Simulation summary

Task: estimate the N12 result for Cu7Ir (P4/mmm).
Answer: DOS near E_F (about ±0.2 eV) 0.394 states/eV per atom

Q: What does r2SCAN+D3(BJ) give for Al2B (P63/mmc) (remark: doubtful)?
A: The DOS near E_F (about ±0.2 eV) is 0.382 states/eV per atom.

Task: estimate the LAK result for BiPb2Sr (P4/mmm).
Answer: DOS near E_F (about ±0.2 eV) 0.600 states/eV per atom

Q: What does HSE12s give for GaCdF6 (R-3)?
A: The DOS near E_F (about ±0.2 eV) is 0.935 states/eV per atom.

Q: What does AM05 give for CuIrHf (Cmcm) (biaxial ε_∥ = -1.6%, (010) plane)?
A: The DOS near E_F (about ±0.2 eV) is 0.541 states/eV per atom, the strain energy per atom is 7.991 meV per atom and the mean in-plane stress σ_∥ (positive = tensile) is -5.045 GPa.

Q: What does LDA give for ordered Mg0.75Zn0.25Pt (I4/mmm)?
A: The DOS near E_F (about ±0.2 eV) is 0.225 states/eV per atom.

Task: estimate the HSE06 result for Ta3S2 (I4/mmm).
Answer: DOS near E_F (about ±0.2 eV) 0.377 states/eV per atom

Q: What does HSE06 give for In3Sc2Ca (P4/mmm)?
A: The DOS near E_F (about ±0.2 eV) is 0.467 states/eV per atom.